Ta8MnMo (No. 2), at a pressure of 2.5 GPa by PBEsol → electronic density of states near the Fermi level (within about 0.2 eV) 0.906 states/eV per atom
TiNiSb (P4/nmm) by HISS+SOC → electronic density of states near the Fermi level (within about 0.2 eV) 0.355 states/eV per atom
GdSnAl3 (No. 107), lattice parameters set to GdGaAl3 values by HSE06 → electronic density of states near the Fermi level (within about 0.2 eV) 0.327 states/eV per atom, DOS spin polarization near E_F 14.52 %, largest local magnetic moment (spin contribution) 7.168 μ_B
Ni2Cu2Al (No. 139), biaxially strained by +2% in the (001) plane, cell otherwise fixed by HSE06 (remark: doubtful: it relaxed to a cell whose proportions differ from the given one's by over 8%) → electronic density of states near the Fermi level (within about 0.2 eV) 0.242 states/eV per atom, energy relative to the unstrained structure 8.831 meV atom⁻¹, average in-plane stress (tensile positive) 5.780 GPa
NbV2Au3 (No. 123), lattice parameters set to NbV2Rh3 values by OFR2 → electronic density of states near the Fermi level (within about 0.2 eV) 0.887 states/eV per atom
Cu2CdPbTe4 (No. 121) by AM05 → electronic density of states near the Fermi level (within about 0.2 eV) 0.255 states/eV per atom
LiNiH3 (No. 221) by MS1 → electronic density of states near the Fermi level (within about 0.2 eV) 0.148 states/eV per atom
ZnSn (Pm-3m) by HSE06 → electronic density of states near the Fermi level (within about 0.2 eV) 0.407 states/eV per atom, ⟨v_F⟩ 15.17 10⁵ m/s
Sr2IrGa (No. 160) by r2SCAN → electronic density of states near the Fermi level (within about 0.2 eV) 0.656 states/eV per atom, ħω_p (directional average) 3.327 eV, in-plane Drude plasma frequency 3.612 eV, intraband plasma frequency ω_p (E ∥ c) 2.664 eV, directionally averaged resistivity–mean free path product 22.65 10⁻¹⁶ Ω m², ρλ perpendicular to the c-axis 20.15 10⁻¹⁶ Ω m²
MgPtSi (No. 129) by AM05 → electronic density of states near the Fermi level (within about 0.2 eV) 0.524 states/eV per atom
LaSiAl (No. 194) by HSE06 (remark: doubtful) → electronic density of states near the Fermi level (within about 0.2 eV) 0.186 states/eV per atom
MgPd5Se (No. 123), lattice parameters set to MgPd5Te values by HSE06 → electronic density of states near the Fermi level (within about 0.2 eV) 0.254 states/eV per atom